crystal & system & method & rise of the SiH3 (at 12.38 fs) [Å] & rise of the SiH3 (at 22.9 fs) [Å] & rise of the SiH3 (at 38.3 fs) [Å] & rise of the SiH3 (at 60.3 fs) [Å] & rise of the SiH3 (at 93.3 fs) [Å] \\
\hline
initially bare Si(111), with adatoms and rest atoms (2×2), then modified (added H: 15.6 per nm²) & recoil ejection of SiH3 from the surface, COM kick to SiH$_3$ along the outward normal, E$_{recoil}$ = 3.928 eV, 1 Si-Si bond to slab, group's Si at depth 0.73 Å from topmost atom, A$_{cell}$ = 1.54 nm², T = 0 K, one run & r2SCAN molecular dynamics & 0.58 & 1.01 & 1.51 & 2.01 & 2.51 \\